DFT results

## Pd8Rh in I4/mmm, tetragonal, (110) face, t_film = 11.6 Å
MVS results
density of states within about 0.2 eV of the Fermi energy: 2.278 states/eV per atom

## Hf2PtSe4Te2, sheet
HSE results
calculated widest band gap in the vicinity of the Fermi level: 0.795 eV
calculated energy gap between occupied and unoccupied states: 0.795 eV

## InAlGa6Sb8 in Pm, close pair
HSE results
minimum Al–Al separation: 4.325 Å

## MoNbW2 in Immm, orthorhombic, (010) face, t_film = 4.5 Å
MS0 results
WF: 4.45 eV

## Ca3InO in P6_3/mmc, hexagonal
HISS results
density of states within about 0.2 eV of the Fermi energy: 0.634 states/eV per atom

## Mg2S4SeZn3 in I-4m2, tetragonal
optPBE-vdW results
calculated bandgap energy: 2.37 eV

## Pd2Se3 in R-3c, neutral Pd-on-Se antisite, 30-atom cell, Se-rich
HSE results
remark: doubtful: it includes the strain energy of another functional's geometry
formation energy E_f: 1.37 eV

## Cu2ZnSiS4 in Pmn21, Ta substituting for Zn, 1 in 4
HSE results
calculated widest band gap in the vicinity of the Fermi level: 1.341 eV
calculated energy gap between occupied and unoccupied states: 0.905 eV
net μ_spin per cell: 1 μ_B
maximum local spin moment: 0.563 μ_B
experimental value: undoped Cu2ZnSiS4 (orthorhombic, wurtzite-derived, Pmn21): band gap 3.25 eV

## Au2Ca5Sn in Fmmm, orthorhombic, neutral missing Sn atom (v_Sn), 32-atom host supercell, chemical potentials taken from the elemental phases
TM results
remark: doubtful: it includes the strain energy of another functional's geometry
formation energy E_f: 2.29 eV

## CoFe4 in Fmmm, orthorhombic, (010) face, t_film = 7.9 Å
HSE results
remark: doubtful: it includes the strain energy of another functional's geometry
surface formation energy: 2.31 J m-2

## AgAu2Zn in P4/mmm, tetragonal, (110) face, t_film = 4.2 Å
r2SCAN+D3(BJ) results
remark: doubtful
WF: 4.59 eV

## MnCr2TaO8 in Cmmm
HSE results
remark: not the ground state; doubtful
calculated bandgap energy: 0.35 eV

## Ir8Pt in I4/mmm, tetragonal
HSE results
density of states within about 0.2 eV of the Fermi energy: 0.803 states/eV per atom

## Ba2FeO6Sc in Fm-3m, cubic, neutral missing Sc atom (v_Sc), 40-atom host supercell, chemical potentials taken from the elemental phases
GGA-PBEsol results
remark: not the ground state; doubtful: the cell isn't fully relaxed
formation energy E_f: 11.64 eV

## CdHg6S6Se in Imm2, orthorhombic
r²SCAN results
mean atomic volume: 26.4 Å3/atom

## K2PtSb2 in Cmcm, orthorhombic, (100) face, t_film = 10.3 Å
DFT-LDA results
WF: 2.90 eV

## As2Cs2HgK2 in R-3m, rhombohedral, neutral missing Cs atom (v_Cs), 28-site supercell
r²SCAN results
remark: doubtful
net μ_spin per cell: 0.247 μ_B
maximum local spin moment: 0.019 μ_B

## AsGePZn in I2_12_12_1, orthorhombic
r2SCAN+SOC results
calculated widest band gap in the vicinity of the Fermi level: 1.138 eV
calculated energy gap between occupied and unoccupied states: 1.138 eV

## Al2As3Ga3P2 in Cm, monoclinic
HSE results
calculated widest band gap in the vicinity of the Fermi level: 2.094 eV
calculated energy gap between occupied and unoccupied states: 2.094 eV

## Ca4RhAg3 in R-3m, neutral Ag vacancy (next to 3 Ag, 8 Ca and 3 Rh), 32-atom cell, from the pure elements
r²SCAN results
formation energy E_f: 0.43 eV

## BPtV in Cmcm, orthorhombic, (001) face, t_film = 7.3 Å
HSE results
WF: 4.57 eV

## LaCo2 in P6/mmm, (11-20) surface, 9.7 Å film
HSE results
calculated bandgap energy: 0.00 eV

## Ag2IrBr6 in R-3
HSE06+D3(BJ) results
ΔHf: -0.52 eV atom⁻¹

## Cd3S4Te2Zn3 in P3m1, trigonal, neutral missing Te atom (v_Te) (site 2 of 2), 36-atom host supercell, chemical potentials taken from the elemental phases
GGA-PBEsol results
formation energy E_f: 2.92 eV